First-principles data

When Pb4SnS5 (R-3m) is calculated with DFT (PBEsol), the lowest zone-centre optic mode frequency (negative when imaginary) is 33.44 cm^-1.
When orthorhombic Al5N2Sb3 (Imm2) is calculated with hybrid DFT (HSE06), the lowest zone-centre optic mode frequency (negative when imaginary) is 66.66 cm^-1.
When orthorhombic Cr4N (Cmmm) (external pressure of 7.5 GPa) is calculated with DFT (r2SCAN) (remark: doubtful), the lowest zone-centre optic mode frequency (negative when imaginary) is -82.71 cm^-1.
When NiAs-type AlP (P63/mmc) (at 8 GPa) is calculated with DFT (r2SCAN), the lowest zone-centre optic mode frequency (negative when imaginary) is 219.8 cm^-1.
When MgZrTeO6 (P312) (+1% biaxial strain in the (11-20) plane) is calculated with PET-MAD-S 1.6+D3(BJ) (machine-learned potential), the lowest zone-centre optic mode frequency (negative when imaginary) is 61.40 cm^-1.
When tetragonal CoNiPt2 (P4/mmm) is calculated with EAM (force field), the lowest zone-centre optic mode frequency (negative when imaginary) is 104.7 cm^-1.
We ran DFT (PBEsol) on tetragonal AgO4VZn (I-4) and found that its lowest zone-centre optic mode frequency (negative when imaginary) is 37.98 cm^-1, its average high-frequency dielectric constant is 4.443, its long-wavelength refractive index n∞ averaged over polarisation directions is 2.108 and its optical anisotropy Δn (ne − no) is -0.232.
We ran DFT (r2SCAN) on orthorhombic Cd2MgSe2Te (Imm2) and found that its lowest zone-centre optic mode frequency (negative when imaginary) is 43.50 cm^-1.